gas-phase reaction MgCp2 + NH3 → MgCp(NH2) + CpH | r2SCAN-D4//PBE0-D3(BJ) (remark: not checked against measurements; the saddle lies below the separated products; the barrier from the reactants' complex may be much higher) | one-step barrier height in enthalpy at 298 K with respect to the free reactants 73.3 kJ/mol
gas-phase addition of SiH4 to MoO2Cl2 to form MoH(O)(SiH3O)Cl2 | CCSD(T)//ωB97X-D3(BJ) (remark: not checked against measurements; its basis overbinds saddles with such heavy atoms, so the barrier is probably too low) | Δ‡H at 298 K (singlet PES, referenced to separated reactants) 91.3 kJ/mol
gas-phase reaction WCl6 + H2 → WHCl5 + HCl | ωB97M-V//PBE0-D3(BJ) (remark: not checked against measurements) | one-step barrier height in enthalpy at 298 K with respect to the free reactants 122.7 kJ/mol | single-step Gibbs energy of the transition state relative to separated reactants at 298 K and 1 bar 154 kJ/mol | single-step Gibbs energy of the transition state relative to separated reactants at 500 K and 1 bar 176 kJ/mol | single-step Gibbs energy of the transition state relative to separated reactants at 700 K and 1 bar 199 kJ/mol
gas-phase formation of Al(SiCl3)F2 and HF from AlF3 and SiHCl3 by silylation | CCSD(T)//ωB97X-D3(BJ) (remark: not checked against measurements) | Δ‡H at 298 K (singlet PES, referenced to separated reactants) 180.8 kJ/mol
gas-phase reaction Hf(MeCp)2(CH3)2 + Si(NH2)4 → Hf(NHSi(NH2)3)(MeCp)(CH3)2 + MeCpH, second reactant: a molecular model of an amino group; surface modeled: silicon nitride; MeCpH: 1-methylcyclopentadiene | ωB97M-V//ωB97X-D3(BJ) (remark: not checked against measurements; another of the model's groups binds in the highest saddle, which may lie too low) | Δ‡H at 298 K (singlet PES, referenced to separated reactants) 97.3 kJ/mol
gas-phase reaction AlH2(NEtMe) → AlH3 + MeN=CHMe | PBE0-D3(BJ) (remark: not checked against measurements; the saddle lies below the separated products) | enthalpy of activation at 298 K (one step) 134.3 kJ/mol | entropy of activation at 298 K and 1 bar (one step) -10 J/(mol K)
gas-phase reaction Ge(OtBu)4 + HF → GeF(OtBu)3 + tBuOH | ωB97M(2)//PBE0-D3(BJ) (remark: not checked against measurements; the barrier from the reactants' complex may be much higher) | one-step barrier height in enthalpy at 298 K with respect to the free reactants 43.0 kJ/mol
gas-phase reaction RuF6 + NH3 → RuF5(NH2) + HF | PBE0-D3(BJ) (remark: not checked against measurements; the functionals disagree widely; the reactants first form a complex; the barrier from the reactants' complex may be much higher) | one-step barrier height in enthalpy at 298 K with respect to the free reactants -18.0 kJ/mol | activation entropy ΔS‡ at 298 K and 1 bar, elementary step, referenced to the isolated reactants -117 J/(mol K)